Ca4SbBr5 (space group Cmmm)
functional: r²SCAN+rVV10
bulk modulus: 30 GPa

intermetallic Dy2RhGa3 (space group Cm, No. 8)
functional: linear response in r²SCAN
electron-phonon coupling λ in r2SCAN, with any correction for spin-orbit coupling: 0.62